Simulation summary

With r²SCAN with HSE06 band edges, we obtain for a vacancy on the S sublattice (V(S)) in monoclinic Sr₂Bi₂O₂S₃ (space group C2/m, #12) (4i site, fractional coordinates 0.37, 0, 0.29, growth regime where this defect forms most readily) (remark: further charges may be stable) a formation energy at the VBM for charge state +2 of -0.61 eV, a formation energy at the VBM for charge state +1 of 0.60 eV, a formation energy at the VBM for charge state 0 of 1.66 eV, a formation energy at the VBM for charge state -1 of 3.66 eV and a formation energy at the VBM for charge state -2 of 5.13 eV.
Calculations on a (001)-oriented surface of monoclinic Ba₂Sb₂O₂Se₃ (space group C2/m, #12) (top layer half a layer of Se, then Sb, Se and O, from the bulk band edges) with HSE06 yield an EA of 3.78 eV.
With r²SCAN+U, we obtain for a (011)-oriented surface of triclinic SrCo(CO₃)₂ (space group P1̄, #2) (top layer O, then O and C) an E_surf of 0.47 J m-2.
Calculations on antisite Na on the Er sublattice (Na(Er)) in rhombohedral NaErS₂ (space group R3̄m, #166) with r²SCAN with HSE06 band edges yield a non-4f unpaired-electron count for net charge 0 of 0.00, a non-4f unpaired-electron count for net charge -1 of 1 and a non-4f unpaired-electron count for net charge -2 of 0.00.
Calculations on the (001) surface of Ba2BS6 (space group P21/c) (ending in Ba over S and S, from the bulk band edges) with HSE06 yield an EA of 2.13 eV.
Calculations on N at the O position (N(O)) in orthorhombic lithium tantalate (space group Pnma, #62) (8d site (0.2, 0.6, 0.71)) with r²SCAN with HSE06 band edges yield a PL FWHM (300 K, electron capture, initial charge 0) of 0.74 eV.
With r²SCAN+rVV10 with HSE06 band edges, we obtain for Li on Zn's site in MgZnSn2As4 (space group I-4) (in the growth that favours it most) a formation energy at the VBM for charge state 0 of 0.90 eV and a formation energy at the VBM for charge state -1 of 0.92 eV.
Calculations on a vacancy–C defect pair (V(O)–C(Si)) in low quartz (silica) with PBE0 (remark: some electrons of C_Si–v_O(-3) may be the host's own; C_Si–v_O(-3) may not be converged) yield a (-2/-3) charge transition level above the VBM of 8.13 eV.